Task: estimate the r2SCAN ΔSCF on r2SCAN+rVV10 geometries result for a surface Si atom (bonded to F and 2 Si, and to F of the adsorbate; 1.5 Å below the adsorbate-free surface's top heavy atom) beside reacted NF3 (split into N (on Si) and 3 × F (on Si)) on Si(100)-(2×1), with one F on each dimer atom (coverage 0.85 per nm²) (remark: other products may be lower).
Answer: Si 2p3/2 binding energy (referenced to the vacuum level of the adsorbate-free surface, calibrated to one measured line) 107.73 eV, XPS chemical shift of Si 2p3/2 from the substrate component 2.19 eV, initial-state component of the Si 2p3/2 binding energy shift with respect to the substrate line 1.24 eV and screening component of the substrate-referenced silicon 2p3/2 binding-energy shift 0.95 eV

Task: estimate the r2SCAN+rVV10 result for the band of the symmetric Al-O stretch of OH bonded to two Al and Hf (mixed with the symmetric Hf-O stretch of OH bonded to Hf; one mode per cell) at the reacting site before the step O-H* + O-Hf(OH)3* → (O)2Hf(OH)2* + H2O (earlier: HfCl4 binds at O-H and loses Cl as HCl, then H2O replaces the grafted group's Cl with OH, releasing HCl (three times)) on hydroxylated α-Al2O3(0001) surface with 15.3 bridging OH groups per nm² (1.4 nm² supercell) (remark: such values missed their lab check in r2SCAN+rVV10; less sure, as it couples to atoms that were held).
Answer: ω_harm 618 cm-1 and ν̃_harm with H replaced by ²H 596 cm-1

Task: estimate the DFT-HSE06 result for N on O's site in amorphous Ga-Zn oxide (Ga:Zn = 1:2) (at an O site originally bonded to Ga at 1.85 Å, Zn at 2.01 Å, Zn at 2.01 Å, Zn at 2.10 Å, Fermi level at the conduction band minimum, against ½N2 and ½O2) (remark: a learned potential made the glass; not checked against measurements, and a related check on crystals missed; a single hole may be bound too weakly; one site in one model; may include the glass's own relaxation).
Answer: ΔEf (charge 0) 4.89 eV

Task: estimate the r2SCAN + Kubo-Greenwood on PBEsol geometries result for zinc atoms randomly occupying aluminum lattice sites in Al in Fm-3m (concentration of 25.0 per 100 host sites, no thermal vibrations, isotropic average).
Answer: residual (zero-temperature) resistivity 3.9 uOhm cm and residual resistivity per unit defect concentration 0.16 μΩ cm per % of sites